Calculations on an O atom (bonded to 1 In and 2 Zn; 3.46 Å from the defect) at interstitial H (charge +1; as a hydroxyl; nearest metals In at 2.7 Å, In at 2.8 Å, Zn at 2.9 Å, In at 3.2 Å and In at 3.6 Å) in low-density a-InGaZnO4 model with ρ = 4.75 g·cm⁻³ with r2SCAN (remark: not checked against measurements; a learned potential made the glass; includes a lasting rearrangement of the glass; without the cell's charged background, about 0.2 eV higher per unit of positive charge; with the core hole its sign may differ) yield a ΔEB(O 1s, initial state) with respect to the pristine-film O average of -0.30 eV and an O 1s binding energy shift in the initial-state approximation, relative to the same atom without the defect of -0.06 eV. With r2SCAN+rVV10, we obtain for the band of the skeletal bend at C bonded to three C and N (mixed with the skeletal bend at Mo bonded to three N and O; rock of CH3 bonded to C; the 3rd highest in wavenumber of 3 such; 4 modes per cell) at the reacting site after the step O-H* + Mo(NtBu)2(NMe2)2 → O-Mo(NtBu)2(NMe2)* + HNMe2 on α-cristobalite SiO2(101) with 4.9 single silanols per nm² (1.6 nm² cell) (remark: not checked against measurements; the product may have lower forms; less sure, as it couples to atoms that were held) an integrated IR absorption intensity per cell, polarised along the surface normal of 7.0 km/mol. Calculations on Pt solute in ruthenium aluminide (RuAl) [Pm-3m, No. 221] (Δμi ≤ 0 and vacancy E_f ≥ 0 as the only bounds on the rich limits, no limits from other compounds) with optB86b-vdW on r2SCAN geometries (remark: the same calculation in r2SCAN missed its lab check) yield an equilibrium Ea for Ru-vacancy-assisted diffusion from the ground-state site, Ru-rich of 3.88 eV and an equilibrium Ea for Ru-vacancy-assisted diffusion from the ground-state site, Al-rich of 2.62 eV. Calculations on a Zn atom (neighbours O at 1.97, 1.98, 2.03 and 2.11 Å; nearest metal Zn at 2.90 Å; 3.22 Å from the defect) at interstitial H (charge 0; as H on metal; nearest metals Zn at 1.8 Å, Zn at 1.8 Å, In at 3.0 Å, In at 3.1 Å and Zn at 3.2 Å) in amorphous In-Zn oxide (In:Zn = 1:2) with LAK on r2SCAN geometries (remark: a learned potential made the glass; the structure isn't a minimum in HSE06; this form is never the stable one in HSE06) yield a site-projected s spin magnetisation (PAW sphere) of -0.002 electrons, a p-projected spin density integrated over the atomic PAW sphere of -0.002 electrons and a nd↑ − nd↓ in the atom's PAW sphere of 0.004 electrons. With r2SCAN, we obtain for Ti at the Cu(111)/TaN(0001) coincidence interface with Ta-terminated WC-type TaN (A = 0.66 nm² per solute, coincidence lattice of 4:3 surface meshes, azimuthal rotation 30°, TaN strained by -0.6% and -0.6%) (remark: not checked against measurements; an idealized interface, with no sites tried inside the TaN) a segregation energy at the most stable site, relative to a substitutional site in bulk Cu (negative = favorable segregation) of -0.35 eV. With r2SCAN, we obtain for the asymmetric 21.8° grain boundary (1 -5 3)/(1 -17 5) (Σ21) in fcc Rh (remark: not checked against measurements) a specific grain boundary energy of 1.39 J m-2. With r2SCAN-D4//ωB97X-D3(BJ), we obtain for the gas-phase dissociative electron attachment e⁻ + Ir(thd)(CO) → Ir(CO) + thd⁻ (thd: 2,2,6,6-tetramethyl-3,5-heptanedionato) (remark: not checked against measurements) a thermochemical threshold at 0 K of 1.03 eV. With RPBE on rescaled r2SCAN geometries, we obtain for the V_Si–O complex in titanium monosilicide (TiSi) [Pnma, No. 62] (remark: not checked against measurements) a log₁₀ cv for 50% O trapping at 100 °C (cv in vacancies per host atom) of -40.2, a log₁₀ cv for 50% O trapping at 400 °C (cv in vacancies per host atom) of -22.4 and a log₁₀ cv for 50% O trapping at 800 °C (cv in vacancies per host atom) of -14.1. With ωB97X-D3(BJ), we obtain for the reactant complex of the gas-phase ligand exchange SiH2Cl2 + AlCl3 → SiHCl3 + AlHCl2 (singlet) a Si–H separation for the bond that undergoes scission in the reaction of 1.47 Å, a Mayer bond order of the reaction's scissile Si–H bond of 0.94, an Al–Cl separation for the bond that undergoes scission in the reaction of 2.11 Å, a Mayer bond order of the reaction's scissile Al–Cl bond of 1.11, a r(Si–Cl) for the bond made in the reaction of 3.27 Å and a MBO of the Si–Cl bond that forms in the reaction of 0.08. With HSE06 on r2SCAN+rVV10 geometries, we obtain for layered hexagonal (held flat) ZnO with Mg on 50% of the cation sites, with the dopants filling whole columns along c (stress-free, Zn24Mg24O48 cell) (remark: not checked against measurements) a ΔE_VBM with respect to the wurtzite phase (aligned at anion sites) of 0.57 eV and a ΔCBM vs. wurtzite, anion alignment of 0.14 eV. With r2SCAN+rVV10, we obtain for a regular Al-O bond near the interface of amorphous ZrO2 on amorphous Al2O3 (1.0 Å into the amorphous Al2O3 from interface 1, total charge 0, reaction: among the atoms of Al-O + HF, a step that breaks Zr-F, Zr-F, O-Al, O-H and Al-O and forms O-H, Al-F and Al-F) (remark: one path at one site in one model; an end point may not be fully relaxed; not checked against measurements) an initial-state energy relative to the isolated neutral site and gas-phase HF of -0.53 eV and an energy of the final state with respect to the neutral site plus free HF of -0.67 eV. With rev-vdW-DF2//r2SCAN+rVV10, we obtain for the reaction Mo(C6H6)2 → C12H11Mo* + H* (by C-H scission, on the surface's metal atoms) on pristine TiN(100) (1.16 nm² supercell) (remark: not checked against measurements; a structure isn't fully relaxed) a ΔE_rxn (separated reactants → adsorbed products, surface annealed) of -2.24 eV.